Calculated properties

crystal, symmetry, system, theory, remark, result
(0001) surface of β-Si3N4 bearing 6.0 NH2 and 6.0 NH per square nanometer, -, "band of the Mo-N stretch of N bonded to Mo and Si (mixed with the Si-N stretch of N bonded to Mo and Si; twist of NH2 bonded to two Si; one mode per cell) at the reacting site before the step N-MoF5* + NH3 → N-MoF4(NH2)* + HF (earlier: MoF6 binds at N-H and loses F as HF; one surface proton had also moved), 1.5 nm² cell", rev-vdW-DF2, such values missed their lab check in r2SCAN+rVV10, band position (harmonic approximation) 1069 cm^-1
tungstenite (tungsten disulfide), No. 194, "H–Cl defect pair (H(i)–Cl(S)), 2H polytype, at the measured lattice, charge -1, Cs symmetry, local vibrational mode: the 2nd highest of 5", RPBE, -, harmonic wavenumber ν̃ 1312 cm^-1
OH-terminated α-cristobalite SiO2(101) with 4.9 single Si-OH groups per nm², -, "band of the O-H stretch of OH bonded to Si (one mode per cell) at the reacting site before the step O-SiMe3* + HfCl4 → O-HfCl3* + SiMe3Cl (earlier: SiMe3(NMe2) binds at O-H and loses NMe2 as HNMe2), 1.6 nm² cell", rev-vdW-DF2, such values missed their lab check in r2SCAN+rVV10, band position (harmonic approximation) 3653 cm^-1
hydrogen-terminated silicon (111) with one hydrogen atom on every surface atom, -, "band of the skeletal bend at Mo bonded to Cl, two O and Si (mixed with the motion of the slab's own bonds; one mode per cell) at the reacting site after the step Si-H* + MoO2Cl2 → Si-MoO2Cl* + HCl, 1.2 nm² cell", rev-vdW-DF2, "the product may have lower forms; less sure, as it couples to atoms that were held", band position (harmonic approximation) 308 cm^-1
hydroxyl-terminated monoclinic HfO2(-111) with 2.3 terminal and 2.3 bridged OH per nm², -, "band of the Hf-O stretch of O bonded to Hf and Mo (mixed with the skeletal bend at Mo bonded to four F and three O; symmetric Mo-F stretch of F bonded to Hf and Mo; one mode per cell) at the reacting site after the step O-MoF5* + H2O → O-MoF4(OH)* + HF (earlier: MoF6 binds at O-H and loses F as HF), 1.3 nm² cell", r2SCAN+rVV10, "such values missed their lab check in r2SCAN+rVV10; other bonds also changed, which the equation doesn't show; the product may have lower forms; less sure, as it couples to atoms that were held", band position (harmonic approximation) 398 cm^-1
hydroxylated alpha-Al2O3 (0001) carrying 15.3 × 10¹⁴ bridging OH/cm², -, "loss peak (mostly the antisymmetric deformation of CH3 bonded to Si) in the infrared difference spectrum (after less before, reacting groups only, field normal to the surface, 20 cm-1 line width) of the step O-SiMe3* + AlMe3 → O-AlMe2* + SiMe4 (earlier: SiMe3(NMe2) binds at O-H and loses NMe2 as HNMe2), 1.4 nm² cell", r2SCAN+rVV10, such values missed their lab check in r2SCAN+rVV10; the product may have lower forms, band position (harmonic approximation) 1490 cm^-1
(110) face of GaAs whose topmost Ga atoms each carry one OH and whose topmost As atoms each carry one H, -, "band of the Si-O stretch of O bonded to Ga and Si (mixed with the Ga-O stretch of O bonded to Ga and Si; one mode per cell) at the reacting site after the step O-H* + SiMe3(NMe2) → O-SiMe3* + HNMe2, 1.4 nm² cell", PBEsol, the product may have lower forms, band position (harmonic approximation) 923 cm^-1
monoclinic zirconia, No. 14, "Si–Ga defect pair (Si(Zr)–Ga(Zr)), charge -1, C1 symmetry, local vibrational mode: the highest of 3", HSE06 at r2SCAN's lattice, "its lab check passed, but had no case like this", harmonic wavenumber ν̃ 899 cm^-1
(10-10) face of AlN whose topmost Al atoms each carry one NH2 and whose topmost N atoms each carry one H, -, "band of the antisymmetric N-H stretch of weakly hydrogen-bonded NH2 bonded to Al (2 modes per cell) at the reacting site after the step N-H* + N-Hf(NH2)3* → (N)2Hf(NH2)2* + NH3 (earlier: HfCl4 binds at N-H and loses Cl as HCl, then NH3 replaces the grafted group's Cl with NH2, releasing HCl (three times)), 0.9 nm² cell", r2SCAN+rVV10, the product may have lower forms, harmonic band position averaged over modes with intensities as weights 3590 cm^-1; harmonic frequency with H replaced by D 2645 cm^-1
clean Ru(0001), -, "band of the antisymmetric C-H stretch of CH3 bonded to Pt (6 modes per cell) at the reacting site after the step Pt(MeCp)Me3 → C9H15Pt* + H* (Pt(MeCp)Me3 dissociates at a C-H bond of the ring's methyl), 1.0 nm² cell", r2SCAN+rVV10, such values missed their lab check in r2SCAN+rVV10; the product may have lower forms, harmonic band position averaged over modes with intensities as weights 3122 cm^-1; anharmonic wavenumber ν̃_anh (Morse approximation) 2992 cm^-1; harmonic frequency with H replaced by D 2315 cm^-1
amorphous Ta2O5 with 4.7 OH per nm², -, "band of the Ta-O stretch of OH bonded to Ta (the lower in wavenumber of 2 such; one mode per cell), 1.3 nm² cell", rev-vdW-DF2, "such values missed their lab check in r2SCAN+rVV10; one small patch, and a learned potential made the glass; less sure, as it couples to atoms that were held", band position (harmonic approximation) 557 cm^-1
"Ir(111), with a quarter layer of O in fcc hollows (2×2)", -, "band of the C-C stretch of CH bonded to two C, Ir and Pt (mixed with the C-C stretch of CH bonded to two C and Pt; bend of CH bonded to two C, Ir and Pt; one mode per cell) at the reacting site after the step Pt(MeCp)Me3 → C9H15Pt* + H* (Pt(MeCp)Me3 dissociates at a C-H bond of the ring's methyl), 1.0 nm² cell", PBEsol, such values missed their lab check in r2SCAN+rVV10; the product may have lower forms, band position (harmonic approximation) 1288 cm^-1
bare Mo(110), -, "band of the C-O stretch of CO bonded to W (2 modes per cell) at the reacting site after the step W(CO)6 → W(CO)5* + CO*, 1.1 nm² cell", PBEsol, such values missed their lab check in r2SCAN+rVV10; the product may have lower forms, harmonic band position averaged over modes with intensities as weights 2048 cm^-1
HfZrO4, Pc, "C on O's site next to W on Hf's site, polar orthorhombic phase, Hf and Zr in alternate (001) planes, charge -2, at a 4-fold site of O, C1 symmetry, local vibrational mode: the only one, mainly a stretch of W-C", r²SCAN, "its lab check passed, but had no case like this", harmonic wavenumber ν̃ 935 cm^-1; harmonic LVM frequency (defect carbon as ¹³C instead of ¹²C) 903 cm^-1
otherwise H-covered 4H-SiC(11-20), -, "band of the bend of SiH bonded to three C (mixed with the Si-C stretch of C bonded to four Si; the highest in wavenumber of 3 such; one mode per cell) at the reacting site after the step SiH4(g) → SiH3* + H* (at two bonded surface atoms (bare Si and bare C)), 1.1 nm² cell", rev-vdW-DF2, the product may have lower forms, band position (harmonic approximation) 880 cm^-1
indium phosphide (InP), -, "H–N defect pair (H(i)–N(P)), charge +1, C3v symmetry, local vibrational mode: the 2nd highest of 4, a bend or wag of H across its bond to N, 2-fold degenerate", HSE06 at r2SCAN's lattice, -, harmonic frequency calculated in the 64-atom host supercell with one k-point 838 cm^-1
gallium phosphide (GaP), -, "H–Mg defect pair (H(i)–Mg(Ga)), charge 0, Cs symmetry, local vibrational mode: the 5th highest of 6, a bend or wag of H across its bond to P", r²SCAN, the cell may be too small; may lie within the host's longitudinal optical band, harmonic wavenumber ν̃ 418 cm^-1
"InGaZnO4 (amorphous, surface OH: 6.9 nm⁻²)", -, "band of the skeletal bend at OH bonded to Ga and In (mixed with the skeletal bend at C bonded to three C and N; In-O stretch of OH bonded to Ga and In; one mode per cell) at the reacting site before the step O-SiH2(NHtBu)* + H2O → O-SiH2(OH)* + tBuNH2 (earlier: SiH2(NHtBu)2 binds at O-H and loses NHtBu as tBuNH2), 1.2 nm² cell", r2SCAN+rVV10, "such values missed their lab check in r2SCAN+rVV10; one small patch, and a learned potential made the glass; less sure, as it couples to atoms that were held", band position (harmonic approximation) 365 cm^-1; harmonic frequency with H replaced by D 317 cm^-1
"Si0.5Ge0.5(100) with every dimer's Si capped by OH and its Ge by H, the OH groups on alternate sides of the row", -, "band of the bend of OH bonded to Si (mixed with the Si-O stretch of OH bonded to Si; motion of the slab's own bonds; one mode per cell), 1.2 nm² cell", PBEsol, one random arrangement of the alloy, band position (harmonic approximation) 859 cm^-1
hexagonal La2O3, P-3m1, "Zr on La's site next to interstitial O, charge +2, at a 6-fold site of O, C1 symmetry, further mode above the host's phonon bands: the only one, largest on an O with 1 Zr, 3 La and 4 O as neighbours", r²SCAN, -, harmonic wavenumber ν̃ 622 cm^-1
zinc-blende CdTe, F-43m, "As on Te's site next to P on Te's site, charge +2, C1 symmetry, local vibrational mode: the highest of 5 found about its light atoms, mainly a stretch of As-P", RPBE at r2SCAN's lattice, "the defect has a further local mode, which wasn't calculated", harmonic frequency calculated in the 64-atom host supercell with one k-point 326 cm^-1
bare Rh(111), -, "band of the in-plane vibration of H bonded to three Rh (the lower in wavenumber of 2 such; one mode per cell) at the reacting site before the step OMe* + H* → MeOH (earlier: MeOH dissociates at a bond to H), 1.0 nm² cell", r2SCAN+rVV10, such values missed their lab check in r2SCAN+rVV10, band position (harmonic approximation) 726 cm^-1; harmonic frequency with H replaced by D 514 cm^-1
wurtzite GaN, P63mc, "Si on Ga's site next to interstitial F, charge 0, Cs symmetry, local vibrational mode: the 8th highest of 10 found about its light atoms, in a phonon gap", r²SCAN, "its lab check passed, but had no case like this; further local modes may be missing", harmonic wavenumber ν̃ 405 cm^-1; harmonic frequency with the defect's ²⁸Si replaced by ³⁰Si 401 cm^-1
clean Al(111), -, "band of the Al-Cl stretch of Cl bonded to Al and Mo (3 modes per cell) at the reacting site after the step MoOCl4 → MoOCl3* + Cl*, 1.1 nm² cell", PBEsol, such values missed their lab check in r2SCAN+rVV10; the product may have lower forms, harmonic band position averaged over modes with intensities as weights 315 cm^-1